1. thermal ALD of ScSi on Sc/Si-terminated ScSi(010) (axes c < a < b) from ScCp2Cl, then SiH2I2, doses: 10 Pa for 2 s then 100 Pa for 10 s, with 5 s purges: a mean-field microkinetic model on rev-vdW-DF2 (worse than guessing on published processes) (remark: this model missed its lab check; the model has no silicide that is richer in Si; the model has no sink for the precursor's carbon, so any that stays limits growth; some by-products' volatility is assumed; no growth of ScSi; that may be false, as this functional puts deposition too far uphill) net growth per cycle (GPC) of Sc at 100 °C 0.00 atoms/nm²